DFT results

r²SCAN with HSE06 band edges gives the $\mathrm{Pd_{i}}$ defect in boron nitride (BN) (F$\bar{4}$3m, No. 216) (under the most favourable growth conditions for the dopant, Δμ_Pd = 0 eV relative to the elemental phase) (remark: a lower state may be missing; not converged with the cell's size; not checked against measurements) an E$_{form}$ at the VBM (q = 0) of 18.72 eV, an E$_{form}$ at the VBM (q = -1) of 23.88 eV, an E$_{form}$ at the VBM (q = -2) of 28.44 eV and a formation energy with the Fermi level at midgap of 18.72 eV.
r²SCAN with HSE06 band edges gives interstitial Si in GaAl3P4 (P-43m) (an ordered alloy, in the growth that favours it most, with chemical potentials relative to the elements of 0 eV for Si) (remark: a lower state may be missing; the guest may have taken a host atom's site; an unsure finite-size correction; not checked against measurements) an E$_{form}$ at the VBM (q = +4) of 0.46 eV.
r²SCAN+rVV10 with HSE06 band edges predicts that the $\mathrm{La_{Cd}}$ defect in ordered Mg$_{0.75}$Cd$_{0.25}$Te (P$\bar{4}$3m, No. 215) (chemically ordered alloy, growth conditions giving the lowest formation energy, Δμ(La) = -3.14 eV, Δμ(Cd) = 0 eV with respect to elemental La and Cd) (remark: not checked against measurements) has an E$_{form}$ at the VBM (q = +1) of 0.05 eV, an E$_{form}$ at the VBM (q = -1) of 5.78 eV and a formation energy with the Fermi level at midgap of 1.42 eV.
r²SCAN with HSE06 band edges predicts that Ir on Al's site in GaAl7N8 (Cm) (an ordered alloy, on the 4b site with 4 N neighbours at a mean 1.89 Å, in the growth that favours it most, with chemical potentials relative to the elements of -0.98 eV for Ir and -2.23 eV for Al) (remark: not checked against measurements) has an E$_{form}$ at the VBM (q = +2) of 2.59 eV, an E$_{form}$ at the VBM (q = +1) of 4.20 eV, an E$_{form}$ at the VBM (q = 0) of 6.54 eV, an E$_{form}$ at the VBM (q = -1) of 9.83 eV, an E$_{form}$ at the VBM (q = -2) of 14.24 eV and a formation energy with the Fermi level at midgap of 6.54 eV.
HSE predicts that the $\mathrm{Ir_{In}}$ defect in ordered In$_{0.25}$Al$_{0.75}$As (P$\bar{4}$3m, No. 215) (ordered alloy, chemical potentials referenced to the elemental phases) (remark: a hybrid suits this metal reservoir poorly; not checked against measurements) has an E$_{form}$ at the VBM (q = -3) of 7.74 eV.
r²SCAN with HSE06 band edges predicts that the $\mathrm{Au_{i}}$ defect in tetraboron carbide (B$_{4}$C) (Cm, No. 8) (under the most favourable growth conditions for the dopant, Δμ_Au = 0 eV relative to the elemental phase) (remark: a lower state may be missing; not checked against measurements) has an E$_{form}$ at the VBM (q = +1) of 6.79 eV, an E$_{form}$ at the VBM (q = 0) of 9.63 eV, an E$_{form}$ at the VBM (q = -2) of 14.45 eV, an E$_{form}$ at the VBM (q = -3) of 17.10 eV and a formation energy with the Fermi level at midgap of 8.69 eV.
r²SCAN with HSE06 band edges gives the $\mathrm{Si_{O}}$ defect in B4 zinc monoxide (dopant-favourable growth limit, (Δμ_Si, Δμ_O) = (-2.73, -3.28) eV with respect to the elements) (remark: not checked against measurements) an E$_{form}$ at the VBM (q = +2) of 0.61 eV.
HSE predicts that K on Al's site in AlSb (F-43m) (with the pure elements as reservoirs) (remark: not converged with the cell's size; not checked against measurements) has an E$_{form}$ at the VBM (q = 0) of 2.93 eV.
r²SCAN with HSE06 band edges gives the $\mathrm{Pt_{i}}$ defect in rhombohedral yttrium oxide fluoride (R$\bar{3}$m, No. 166) (under the most favourable growth conditions for the dopant, Δμ_Pt = 0 eV relative to the elemental phase) (remark: a lower state may be missing; not checked against measurements) an E$_{form}$ at the VBM (q = +2) of -0.23 eV, an E$_{form}$ at the VBM (q = +1) of 3.01 eV, an E$_{form}$ at the VBM (q = 0) of 5.78 eV and a formation energy with the Fermi level at midgap of 5.78 eV.
HSE predicts that the $\mathrm{Si_{i}}$ defect in ordered Sc$_{0.125}$Al$_{0.875}$N (Cm, No. 8) (ordered alloy, chemical potentials referenced to the elemental phases) (remark: a lower state may be missing; the guest may have taken a host atom's site; not checked against measurements) has an E$_{form}$ at the VBM (q = +4) of -4.89 eV and an E$_{form}$ at the VBM (q = +3) of -2.47 eV.
HSE gives the $\mathrm{P_{Si}}$ defect in disilicon dinitride oxide (Si$_{2}$ON$_{2}$) (Cmc2$_{1}$, No. 36) (atoms exchanged with reservoirs of the pure elements) (remark: not checked against measurements) an E$_{form}$ at the VBM (q = -3) of 20.69 eV.
r²SCAN with HSE06 band edges gives the $\mathrm{N_{O}}$ defect in hafnon (hafnium(IV) silicate) (dopant-favourable growth limit, (Δμ_N, Δμ_O) = (-1.03, -3.85) eV with respect to the elements) (remark: an unsure finite-size correction; not checked against measurements) an E$_{form}$ at the VBM (q = +5) of -3.29 eV and an E$_{form}$ at the VBM (q = +4) of -2.96 eV.
r²SCAN+rVV10 with HSE06 band edges gives the $\mathrm{Ti_{Mg}}$ defect in ordered Mg$_{0.5}$Zn$_{0.5}$Se (P$\bar{4}$m2, No. 115) (chemically ordered alloy, growth conditions giving the lowest formation energy, Δμ(Ti) = -1.02 eV, Δμ(Mg) = -1.3 eV with respect to elemental Ti and Mg) (remark: not checked against measurements) an E$_{form}$ at the VBM (q = +2) of -1.76 eV, an E$_{form}$ at the VBM (q = +1) of -0.86 eV, an E$_{form}$ at the VBM (q = 0) of 1.05 eV, an E$_{form}$ at the VBM (q = -1) of 4.77 eV, an E$_{form}$ at the VBM (q = -2) of 7.86 eV and a formation energy with the Fermi level at midgap of 0.61 eV.
HSE gives the $\mathrm{Li_{Si}}$ defect in zirconium(IV) silicate (ZrSiO$_{4}$) (I4$_{1}$/amd, No. 141) (atoms exchanged with reservoirs of the pure elements) (remark: not converged with the cell's size; not checked against measurements) an E$_{form}$ at the VBM (q = +3) of 5.66 eV.
r²SCAN with HSE06 band edges + a hydrogenic model with r²SCAN's band mass gives the $\mathrm{Gd_{Ba}}$ defect in tetragonal perovskite barium metatitanate (dopant-favourable growth limit, (Δμ_Gd, Δμ_Ba) = (-1.69, -1.16) eV with respect to the elements) (remark: the perfect host is probably unstable at 0 K; the guest's 4f shell is frozen; not checked against measurements) an E$_{form}$ at the VBM (q = 0) of 0.17 eV.
r²SCAN+rVV10 with HSE06 band edges gives Bi on Cd's site in wurtzite CdS (P63mc) (in the growth that favours it most, with chemical potentials relative to the elements of 0 eV for Bi and -0.81 eV for Cd) (remark: not checked against measurements) an E$_{form}$ at the VBM (q = +2) of -0.50 eV, an E$_{form}$ at the VBM (q = +1) of -0.63 eV and a formation energy with the Fermi level at midgap of 0.49 eV.
HSE predicts that the $\mathrm{Au_{i}}$ defect in normal spinel magnesium aluminium oxide (atoms exchanged with reservoirs of the pure elements) (remark: a lower state may be missing; not checked against measurements) has an E$_{form}$ at the VBM (q = -1) of 15.16 eV.
r²SCAN with HSE06 band edges gives the $\mathrm{Si_{i}}$ defect in ordered AlSb$_{0.125}$As$_{0.875}$ (F$\bar{4}$3m, No. 216) (ordered alloy, under the most favorable growth conditions for the defect, Δμ_Si = 0 eV relative to the elemental phase) (remark: a lower state may be missing; not checked against measurements) an E$_{form}$ at the VBM (q = +2) of 1.85 eV, an E$_{form}$ at the VBM (q = +1) of 2.95 eV, an E$_{form}$ at the VBM (q = 0) of 4.14 eV, an E$_{form}$ at the VBM (q = -1) of 5.84 eV, an E$_{form}$ at the VBM (q = -2) of 7.66 eV and a formation energy with the Fermi level at midgap of 3.50 eV.
r²SCAN with HSE06 band edges gives the $\mathrm{Sb_{Mg}}$ defect in ordered Mg$_{0.5}$Zn$_{0.5}$O (Pmc2$_{1}$, No. 26) (chemically ordered alloy, growth conditions giving the lowest formation energy, Δμ(Sb) = 0 eV, Δμ(Mg) = -3.47 eV with respect to elemental Sb and Mg) (remark: the host itself is unstable; the chemical potentials are unsure; an unsure finite-size correction; not checked against measurements) an E$_{form}$ at the VBM (q = +3) of -4.67 eV and an E$_{form}$ at the VBM (q = +2) of -2.91 eV.
r²SCAN+rVV10 with HSE06 band edges + a hydrogenic model with r²SCAN's band mass predicts that Ag on Pb's site in rock-salt PbSe (Fm-3m) (in the growth that favours it most, with chemical potentials relative to the elements of -0.16 eV for Ag and -1.29 eV for Pb) (remark: not checked against measurements) has an E$_{form}$ at the VBM (q = 0) of 0.40 eV.
r²SCAN+rVV10 with HSE06 band edges gives the $\mathrm{Mo_{Ga}}$ defect in ordered Ga$_{0.5}$Al$_{0.5}$Sb (P$\bar{4}$m2, No. 115) (chemically ordered alloy, growth conditions giving the lowest formation energy, Δμ(Mo) = -0.18 eV, Δμ(Ga) = -0.41 eV with respect to elemental Mo and Ga) (remark: not checked against measurements) an E$_{form}$ at the VBM (q = +1) of 2.23 eV, an E$_{form}$ at the VBM (q = 0) of 2.88 eV, an E$_{form}$ at the VBM (q = -1) of 3.96 eV and a formation energy with the Fermi level at midgap of 2.78 eV.
HSE predicts that Sr on Ti's site in rutile TiO2 (P42/mnm) (with the pure elements as reservoirs) (remark: a hybrid suits this metal reservoir poorly; not checked against measurements) has an E$_{form}$ at the VBM (q = 0) of 6.41 eV.
r²SCAN with HSE06 band edges gives the $\mathrm{Cd_{B}}$ defect in Al$_{7}$BN$_{8}$ (Cm, No. 8) (chemically ordered alloy, growth conditions giving the lowest formation energy, Δμ(Cd) = 0 eV, Δμ(B) = -1.72 eV with respect to elemental Cd and B) (remark: the host itself is unstable; the chemical potentials are unsure; not converged with the cell's size; not checked against measurements) an E$_{form}$ at the VBM (q = 0) of 1.19 eV, an E$_{form}$ at the VBM (q = -1) of 2.21 eV, an E$_{form}$ at the VBM (q = -2) of 7.47 eV, an E$_{form}$ at the VBM (q = -3) of 12.63 eV and a formation energy with the Fermi level at midgap of -0.33 eV.
r²SCAN+rVV10 with HSE06 band edges gives the $\mathrm{W_{i}}$ defect in ordered AlSb$_{0.5}$As$_{0.5}$ (P$\bar{4}$m2, No. 115) (ordered alloy, under the most favorable growth conditions for the defect, Δμ_W = 0 eV relative to the elemental phase) (remark: a lower state may be missing; not checked against measurements) an E$_{form}$ at the VBM (q = +2) of 2.69 eV, an E$_{form}$ at the VBM (q = +1) of 2.98 eV, an E$_{form}$ at the VBM (q = 0) of 3.88 eV and a formation energy with the Fermi level at midgap of 3.64 eV.
r²SCAN+rVV10 with HSE06 band edges gives the $\mathrm{Pd_{i}}$ defect in ordered In$_{0.75}$Al$_{0.25}$As (P$\bar{4}$3m, No. 215) (ordered alloy, under the most favorable growth conditions for the defect, Δμ_Pd = -0.78 eV relative to the elemental phase) (remark: a lower state may be missing; not checked against measurements) an E$_{form}$ at the VBM (q = +2) of 1.78 eV, an E$_{form}$ at the VBM (q = +1) of 1.40 eV, an E$_{form}$ at the VBM (q = 0) of 1.60 eV and a formation energy with the Fermi level at midgap of 1.60 eV.
r²SCAN+rVV10 with HSE06 band edges gives the $\mathrm{Re_{Bi}}$ defect in rhombohedral dibismuth triselenide (R$\bar{3}$m, No. 166) (at chemical potentials of 0 eV (Re) and 0 eV (Bi) with respect to the elemental reference phases) (remark: not checked against measurements) an E$_{form}$ at the VBM (q = +2) of 1.26 eV, an E$_{form}$ at the VBM (q = +1) of 1.27 eV and a formation energy with the Fermi level at midgap of 1.67 eV.
r²SCAN with HSE06 band edges predicts that Ag on Ge's site in alpha-quartz GeO2 (P3121) (in the growth that favours it most, with chemical potentials relative to the elements of 0 eV for Ag and -3.08 eV for Ge) (remark: not converged with the cell's size; an unsure finite-size correction; not checked against measurements) has an E$_{form}$ at the VBM (q = +4) of 0.45 eV.
r²SCAN+rVV10 with HSE06 band edges predicts that the $\mathrm{W_{i}}$ defect in cristobalite-like germanium(IV) selenide (I$\bar{4}$2d, No. 122) (under the most favourable growth conditions for the dopant, Δμ_W = -1 eV relative to the elemental phase) (remark: a lower state may be missing; not checked against measurements) has an E$_{form}$ at the VBM (q = +2) of 1.75 eV, an E$_{form}$ at the VBM (q = +1) of 2.70 eV, an E$_{form}$ at the VBM (q = 0) of 3.94 eV, an E$_{form}$ at the VBM (q = -1) of 5.63 eV, an E$_{form}$ at the VBM (q = -2) of 7.32 eV and an E$_{form}$ at the VBM (q = -3) of 9.27 eV.
r²SCAN+rVV10 with HSE06 band edges gives the $\mathrm{Sc_{Ge}}$ defect in ordered GeSe$_{0.25}$S$_{0.75}$ (P$\bar{1}$, No. 2) (ordered alloy, Wyckoff position 2i, coordinated by 3 S at a mean distance of 2.44 Å, growth conditions minimizing its formation energy, μ_Sc = -4.65 eV and μ_Ge = 0 eV referenced to the elemental phases) (remark: not checked against measurements) an E$_{form}$ at the VBM (q = +1) of 0.85 eV and a formation energy with the Fermi level at midgap of 1.66 eV.
r²SCAN+rVV10 with HSE06 band edges predicts that the $\mathrm{Ir_{Cd}}$ defect in zinc-blende cadmium(II) telluride (F$\bar{4}$3m, No. 216) (dopant-favourable growth limit, (Δμ_Ir, Δμ_Cd) = (0, -0.52) eV with respect to the elements) (remark: the defect may not keep this charge in a larger cell; not checked against measurements) has an E$_{form}$ at the VBM (q = -2) of 6.20 eV.
r²SCAN with HSE06 band edges gives the $\mathrm{Li_{Pb}}$ defect in tetragonal lead(II) titanate (dopant-favourable growth limit, (Δμ_Li, Δμ_Pb) = (-3.05, -1.59) eV with respect to the elements) (remark: not checked against measurements) an E$_{form}$ at the VBM (q = -1) of 1.73 eV and a formation energy with the Fermi level at midgap of 0.20 eV.
r²SCAN with HSE06 band edges gives Al on Ta's site in Aurivillius-phase SrBi2Ta2O9 (Cmc21) (in the growth that favours it most, with chemical potentials relative to the elements of -6.73 eV for Al and -8.8 eV for Ta) (remark: not checked against measurements) an E$_{form}$ at the VBM (q = 0) of 2.61 eV, an E$_{form}$ at the VBM (q = -2) of 4.83 eV and a formation energy with the Fermi level at midgap of 1.06 eV.